First-principles data

We ran DFT (LDA) on hexagonal MoSeTe in P63mc and found that its theoretical VBM–CBM gap is 0.53 eV. We ran DFT-PBE on tetragonal PbHg3SeTe3 in P4/mmm (at 4.5 GPa) and found that its theoretical VBM–CBM gap is 0.00 eV. We ran DFT (LDA) on trigonal MoWNi in P3m1 (on the lattice of MoCoNi) and found that its theoretical VBM–CBM gap is 0.00 eV. We ran PBE+D3(BJ) on trigonal HfSn3S7Se in P3m1 (at 6 GPa) and found that its theoretical VBM–CBM gap is 0.36 eV. We ran DFT (r2SCAN) on rhombohedral Lu2Se3 in R-3c and found that its theoretical VBM–CBM gap is 2.40 eV. We ran HSE03 on La2RuAlO6 in I4/m (remark: doubtful: the run may have ended in a false, metastable or unconverged electronic or spin state) and found that its theoretical VBM–CBM gap is 0.00 eV. We ran HSEsol on Cu2Ga2S3Se in Pc and found that its theoretical VBM–CBM gap is 1.88 eV. Experimentally, CuGaS1.5Se0.5 (alloy, I-42d) has an optical gap of 2.14 eV (absorption). We ran PBE0 on SnSi2 in P3m1 and found that its theoretical VBM–CBM gap is 1.18 eV.